Compound & Symmetry & Case & Functional & Remark & Result \\
\hline
ordered CuGe$_{0.5}$Si$_{0.5}$As$_{2}$ & I$\bar{4}$2m & - & BEEF-vdW & - & energy of formation 0.00 eV/atom \\
ordered YCuTe$_{1.5}$S$_{0.5}$ & Cm & - & BLYP & - & volume 28.2 Å³/atom \\
CrIr$_{3}$ & Pm$\bar{3}$m & - & r²SCAN+SOC & - & net moment 0.34 μB/atom \\
YScCTe & P-3m1 & - & DFT-PBEsol & - & density 5.800 g/cm³; mean distance to the nearest neighbour 2.569 Å; lattice constant a 3.662 Å; lattice constant c 13.48 Å; mean distance from the Te site to its 6 nearest neighbours 3.005 Å \\
K$_{2}$Mg$_{3}$GeP$_{4}$ & C222 & - & PET-OMat-S (machine-learned potential) & - & volume 25.3 Å³/atom \\
ordered In$_{0.5}$Ga$_{0.5}$Y$_{2}$Sb$_{3}$ & Cm & - & r²SCAN+SOC & - & energy of formation -0.70 eV/atom \\
CuInGeS$_{4}$ & I$\bar{4}$ & biaxially strained by +2% in the (100) plane & DFT-PBEsol & doubtful & static permittivity 10.8 \\
Mg$_{2}$La$_{2}$Pd & I4/mmm & under biaxial strain of +3% in the (001) plane, other dimensions fixed & r²SCAN+SOC & - & calculated band gap 0.00 eV \\
Sc$_{2}$SrSnO$_{6}$ & R3 & - & DD-r²SCANH & - & calculated smallest direct gap 6.141 eV \\
Cd$_{2}$BiSbO$_{6}$ & R$\bar{3}$ & in the Zn$_{2}$BiSbO$_{6}$ lattice & TM & - & calculated smallest direct gap 2.410 eV \\
Cs$_{5}$AgBr$_{4}$ & I4/mmm & - & DFT-PBEsol & - & energy of formation -1.47 eV/atom \\
K2ZnGeO4 & I-4 & - & vdW-DF-C09 & - & volume 14.9 Å³/atom \\
PdO$_{2}$F & C222$_{1}$ & - & DFT (r2SCAN) & doubtful: two programs disagree under PBEsol & lattice constant a 5.637 Å \\
AuAg & P4/nmm & - & DFT (r2SCAN) & - & resistivity from phonons at 300 K (in the basal plane) 2.629 μΩ cm; resistivity from phonons at 300 K (along c) 3.439 μΩ cm; electron-phonon coupling constant λ 0.192; electrons' mean free path at 300 K 32.48 nm \\
ZrTiBSe & R3m & - & DFT-PBEsol & without LO-TO splitting & top optical phonon 548 cm-1 \\
SrLa$_{2}$Au & P4mm & - & SG4 & - & energy of formation -0.30 eV/atom \\